We ran harmonic transition-state theory on optB88-vdW//rev-vdW-DF2 on the reaction iPr-amd* → CH3CH(CH2)NC(CH3)NCH(CH3)CH3* + H* on Al/Co-terminated CoAl(110) (iPr-amd: N,N'-diisopropylacetamidinate) (remark: the same calculation in rev-vdW-DF2 missed its lab check on barriers; the program warned about an electronic state) and found that its log10(k_f/s⁻¹) at 200 °C is 9.4, its log10(k_f/s⁻¹) at 300 °C is 10.0, its log10(k_f/s⁻¹) at 400 °C is 10.5 and its log₁₀(k_−1/s⁻¹), reverse step, per site with θ = 1 for each reacting adsorbate, T = 300 °C is 3.6. We ran ωB97M-V//ωB97X-D3(BJ) on the gas-phase dissociative ionization e⁻ + Rh(EtCp)2 → Rh(EtCp)⁺ + EtCp + 2 e⁻ (remark: not checked against measurements) and found that its thermodynamic threshold (T = 0 K) is 10.06 eV. When a B substitutional on As (B_As) in zinc-blende GaAs (charge -2, atom: B with 4 Ga at 2.08 Å, part of the defect) is calculated with PBEsol ΔSCF on r2SCAN geometries (remark: such values missed their lab check, which had only other elements; one k-point can split like atoms by about 0.3 eV), the B 1s binding energy minus that of boron substituting for gallium in charge state 0 is -2.95 eV. We ran transition-state theory on rev-vdW-DF2//r2SCAN+rVV10 (no better than guessing on published processes) on the initial uptake of MoO2Cl2 after the inhibitor (dimethylamino)trimethylsilane (100 Pa; a layer with a one-molecule gap in each cell wherever it stays) on bare Cu(111) versus amorphous HfO2 with 6.7 OH per nm² (precursor at 10 Pa) (remark: this method missed its lab check on sticking probabilities; first steps on ideal surfaces, not a film's selectivity; one patch of a glass that a learned potential made; the limits are for a further step that takes 1 s or no time; this approach missed its lab check on selectivity) and found that its lower bound on log10 of the ratio of uptake rates, Cu(111) to HfO2, at 250 °C is -5.4 and its orders of magnitude by which uptake on Cu(111) is faster than on HfO2 at 250 °C, upper limit is 0.6. We ran HSE06 on r2SCAN geometries on Ag diffusion via vacancies in ZrN [Fm-3m] (Zr-site substitutional–vacancy pair, vacancy also on the Zr site) (remark: not checked against measurements; a hybrid on so coarse a k-mesh is unreliable in a metal; activation energies built on it missed their lab check) and found that its barrier to long-range 3D migration is 3.39 eV. When the Sr + Tl system (two neutral atoms in free space) (lowest-energy electronic solution found, vs. two non-interacting atoms) is calculated with scalar-relativistic r2SCAN (remark: not checked against measurements; lacks spin-orbit coupling, which matters here), the V(r = 3 Å) is -0.511 eV. We ran harmonic transition-state theory on rev-vdW-DF2 on HCN* → CN* + H* on the Al-terminated Al3Ta(110) surface (remark: this method missed its lab check on barriers) and found that its log10(k_f/s⁻¹) at 200 °C is 3.0, its log10(k_f/s⁻¹) at 300 °C is 4.9, its log10(k_f/s⁻¹) at 400 °C is 6.2, its log₁₀(k_−1/s⁻¹), reverse step, per site with θ = 1 for each reacting adsorbate, T = 300 °C is 7.8 and its log₁₀ of the surface reaction probability per collision from the gas phase at 300 °C is -0.9. We ran ωB97M-V//ωB97X-D3(BJ) on the electron-induced loss of a singly charged chlorine cation from gas-phase InCl(OH)2 leaving neutral In(OH)2 and 2 free electrons (remark: not checked against measurements) and found that its thermodynamic threshold (T = 0 K) is 16.78 eV. We ran r2SCAN+rVV10 on Li adatom on free-standing DV-graphene (at its adsorption site) and found that its net Bader charge of Li is 0.92 e, its Hirshfeld spin population of Li, N↑ − N↓ is 0.00 μB, its net spin magnetization is 0 μB and its shortest Li–C interatomic distance is 2.26 Å. When the reaction Hf-O + CH3OH → Hf-OCH3 + H-O of one molecule with one Hf-O bond in amorphous HfO2 (at one 2.25 Å bond picked for a low product, with the attacked Hf bonded to 6 O, and the leaving O to 3 Hf at angles of 106° and 140° to the bond, before the molecule comes) is calculated with r2SCAN+rVV10 (remark: a learned potential made the glass), the Bader charge on Hf at the site of attack is 2.63 e and the QTAIM charge of the leaving O atom is -1.28 e. When an F atom (bonded to Sn; one of 4 alike) of gaseous tin tetrafluoride (SnF4) (one molecule in free space) is calculated with r2SCAN on r2SCAN+rVV10 geometries, the Bader charge on F in the ground state is -0.67 e and the F Bader charge (core-hole state, incl. hole charge) is 0.06 e. When the reaction 4/3 Al(C2H5)3(g) + NiCp(NO)(g) → NiAl(s) + 1/3 AlCp(g) + 2/3 CpH(g) + 4 C2H4(g) + 5/3 H2(g) + NO(g) is calculated with ωB97M-V with measured sublimation enthalpies and rev-vdW-DF2's formation energy of the solid (remark: this method missed its lab check), the reaction enthalpy at 298 K is 1.70 eV.